Calculated properties

| formula | case | theory | remark | result |
|---|---|---|---|---|
| amorphous InGaZnO4 of low density (5.24 g/cm³) | O atom (bonded to 1 In and 2 Zn; 2.50 Å from the defect) at interstitial H (charge -1; as H on metal; nearest metals Zn at 1.7 Å, Zn at 1.8 Å, Zn at 2.9 Å, In at 3.0 Å and Ga at 3.6 Å) | HSE06 on r2SCAN geometries | such values missed their lab check; a learned potential made the glass; usually not the lowest form at this charge; includes a lasting rearrangement of the glass | ¹⁷O quadrupolar coupling constant C_Q 5.17 MHz |
| amorphous In-Ga-Zn-O (In:Ga:Zn = 2:1:1) | O atom (bonded to 2 In and 1 Zn at 1.92 to 2.11 Å), defect-free, quenched sample 4 | r2SCAN with semicore states | such values missed their lab check; a learned potential made the glass | ¹⁷O quadrupolar coupling constant C_Q 4.04 MHz |
| amorphous In-Ga-Zn oxide (In:Ga:Zn = 3:1:2) | O atom (bonded to 2 In and 2 Ga; to 3 In and 1 Ga without the defect; 2.94 Å from the defect) at interstitial H (charge -1; as a hydroxyl; nearest metals Zn at 2.2 Å, In at 2.4 Å, In at 2.6 Å, In at 2.7 Å and Ga at 3.0 Å) | HSE06 on r2SCAN geometries | such values missed their lab check; a learned potential made the glass; metals trap two of the electrons, and in HSE06 such forms are almost never as stable as charge +1 | ¹⁷O quadrupolar coupling constant C_Q 4.70 MHz |
| amorphous In-Ga-Zn-O (In:Ga:Zn = 3:2:1) | O atom (bonded to 3 In; 3.89 Å from the defect) at interstitial H (charge +1; as a hydroxyl; nearest metals In at 2.4 Å, In at 2.6 Å, Ga at 2.6 Å, Ga at 2.6 Å and Zn at 2.7 Å) | HSE06 on r2SCAN geometries | such values missed their lab check; a learned potential made the glass | ¹⁷O quadrupolar coupling constant C_Q 4.98 MHz |
| amorphous In-Ga-Zn-O (In:Ga:Zn = 1:3:2) | O atom (bonded to 2 Ga and 1 Zn; 3.54 Å from the defect) at interstitial H (charge -1; as a hydroxyl; nearest metals Ga at 2.4 Å, Zn at 2.6 Å, In at 3.0 Å, Ga at 3.1 Å and Zn at 3.3 Å) | HSE06 on r2SCAN geometries | such values missed their lab check; a learned potential made the glass; metals trap two of the electrons, and in HSE06 such forms are almost never as stable as charge +1; includes a lasting rearrangement of the glass | ¹⁷O quadrupolar coupling constant C_Q -3.97 MHz |
| amorphous In-Ga-Zn-O (In:Ga:Zn = 2:2:1) | O atom (bonded to 1 In, 1 Ga and 1 Zn; 2.95 Å from the defect) at interstitial H (charge -1; as a hydroxyl; nearest metals Zn at 2.2 Å, In at 2.5 Å, In at 2.6 Å, Ga at 2.7 Å and Zn at 2.7 Å) | r2SCAN | such values missed their lab check; a learned potential made the glass; metals trap two of the electrons, and in HSE06 such forms are almost never as stable as charge +1; includes a lasting rearrangement of the glass | ¹⁷O quadrupolar coupling constant C_Q 4.40 MHz; electric field gradient asymmetry parameter 0.10 |
| amorphous In-Ga-Zn oxide (In:Ga:Zn = 1:1:2) | O atom (bonded to 1 In, 1 Ga and 1 Zn at 1.83 to 2.10 Å), defect-free, quenched sample 2 | r2SCAN | such values missed their lab check; a learned potential made the glass; the sign means little, as η is near 1 | ¹⁷O quadrupolar coupling constant C_Q -3.79 MHz; electric field gradient asymmetry parameter 1 |
| amorphous In-Ga oxide (In:Ga = 3:1) | O atom (bonded to 4 In; 3.27 Å from the defect) at an O vacancy (charge 0; the missing O was bonded to 3 In; nearest metals In at 1.7 Å, In at 2.0 Å, In at 2.1 Å, In at 3.7 Å and In at 3.7 Å) | LAK on r2SCAN geometries | such values missed their lab check; a learned potential made the glass; the structure isn't a minimum in HSE06; it may ionize in a larger cell | ¹⁷O quadrupolar coupling constant C_Q 0.56 MHz |